Computed values

According to DFT (r2SCAN), V3SnC2 (P63/mmc, no. 194) has a volume of 12 Å³ per atom.